Computed values

Cu4TiTe4 (space group I-42m) was studied in DFT-r2SCAN, where its density ρ equals 6.31 g/cm^3, its energy above the convex hull of competing phases equals 0 meV atom⁻¹ and its cohesive energy of the solid equals 3.61 eV per atom.
Within DFT-r2SCAN, Gd3Pt4Zn4 (space group Immm) is found to have a density ρ of 11.98 g/cm^3, an energy above the convex hull of competing phases of 1 meV atom⁻¹, a cohesive energy of the solid of 4.64 eV per atom and a total DOS at the Fermi energy of 0.45 per eV per atom.
Ca2CuO3 (space group Immm) was studied in DFT-r2SCAN, where its density ρ equals 4.28 g/cm^3, its energy above the convex hull of competing phases equals -7 meV atom⁻¹ and its cohesive energy of the solid equals 5.18 eV per atom. When Ca2CuO3 (Immm) is measured, the density is 4.28 g/cm³ (single crystal, directly measured density).
LiNbO3-type MnSnO3 was studied in r²SCAN+U+rVV10, where its density ρ equals 6.28 g/cm^3 and its energy above the convex hull of competing phases equals 9 meV atom⁻¹.